Calculations on an Ag_Li center in KLiSe (P4/nmm) (1 in 16) with B3LYP+D4 yield a computed widest gap near the Fermi level of 3.850 eV and a computed gap between filled and empty levels of 3.850 eV.

With HSE06@PBE, we obtain for a neutral P-on-Li antisite in LiPS3 (C2/m) (30-atom cell) a computed widest gap near the Fermi level of 1.657 eV and a computed gap between filled and empty levels of 1.657 eV.

Calculations on InGa3AlAs5 (Cm) with HSE yield a computed widest gap near the Fermi level of 0.819 eV and a computed gap between filled and empty levels of 0.819 eV.

Calculations on a S_Se center in a sheet of GeSe (1 in 18) with HSE yield a computed widest gap near the Fermi level of 1.680 eV and a computed gap between filled and empty levels of 1.680 eV.

Calculations on a V_Pb^0 center (site 1 of 3) in Pb5S4Se (C2/m) (30-atom cell) with r²SCAN yield a computed widest gap near the Fermi level of 0.765 eV and a computed gap between filled and empty levels of 0.000 eV.

Calculations on a B_Al^0 center in BAlP2 (R3m) (28-atom cell) with GGA-PBE yield a computed widest gap near the Fermi level of 0.794 eV and a computed gap between filled and empty levels of 0.794 eV.

With PBE+D3, we obtain for Li3Bi (P63/mmc) a computed widest gap near the Fermi level of 0.346 eV and a computed gap between filled and empty levels of 0.346 eV. As measured, Li3Bi (Fm-3m) has a band gap of 0.7 eV (thermal gap).

With AM05, we obtain for an In_Bi^0 center in BiInO3 (R32) (30-atom cell) a computed widest gap near the Fermi level of 1.554 eV and a computed gap between filled and empty levels of 1.554 eV.